Crystal; Symmetry; Case; Method; Remark; Result
LaSb (lanthanum antimonide); P63/mmc, hexagonal; -; hybrid DFT (HSE06); doubtful: the gap is so narrow that the bands may be crossed or inverted; calculated Eg^dir 0.653 eV
PtAg3; Pm-3m; -; hybrid DFT (HSE06); -; atomic volume 16.8 A^3/atom
AgCd2InSe4; I-42m, tetragonal; -; DFT (r2SCAN); -; "C33 61.98 GPa; C44 20.42 GPa; Poisson's ratio from the Hill-averaged bulk and shear moduli 0.374; longitudinal acoustic velocity (polycrystalline average) 3.564 km s⁻¹; transverse elastic wave velocity in the polycrystal 1.597 km s⁻¹; Debye temperature derived from elastic moduli 175.8 K"
MnRu3Ga4; P4/mmm, tetragonal; -; PET-OMat-S (machine-learned potential); -; bulk elastic modulus 147 GPa
NbMnRuGa; F-43m, cubic; ε_biax = -4.5% in the (001) plane, all other strains zero; PBEsol+DMFT; -; calculated bandgap 0.00 eV
Cs2InBr5; P4/mmm, tetragonal; -; PET-OMat-S (machine-learned potential); -; "G_VRH 3.75 GPa; Young's modulus E in the Hill approximation 9.82 GPa; C11 15.47 GPa; C12 1.62 GPa; C13 4.12 GPa; C33 31.13 GPa"
HfTaSe4; C2/m; -; r2SCAN+rVV10; -; formation energy -1.20 eV/atom
CaGeS2O8; R-3m, rhombohedral; -; HSE12s; -; calculated Eg^dir 5.394 eV
Mg2GeSn3O6; Cm, monoclinic; -; MACE-MPA-0 (machine-learned potential); doubtful: it relaxed to a cell whose proportions differ from the given one's by over 8%; "G_VRH 15.33 GPa; Young's modulus E in the Hill approximation 42.27 GPa; Poisson's ratio from the Hill-averaged bulk and shear moduli 0.379; longitudinal acoustic velocity (polycrystalline average) 4.203 km s⁻¹; transverse elastic wave velocity in the polycrystal 1.854 km s⁻¹; Debye temperature derived from elastic moduli 238.7 K"
ScInTe2; P-3m1, trigonal; -; PET-MAD-S 1.6 (machine-learned potential); -; bulk elastic modulus 29 GPa
Ti2MnIr2CoAl2; P-4m2; -; DFT (PBEsol); -; "unit-cell parameter a 4.193 Å; c-axis lattice parameter 5.954 Å; ρ 10.28 g cm⁻³; mean nearest-neighbor separation 2.561 Å"
Sc3Zr2Co2; C2/m, monoclinic; at a pressure of 12 GPa; MACE-MPA-0 (machine-learned potential); -; atomic volume 17.3 A^3/atom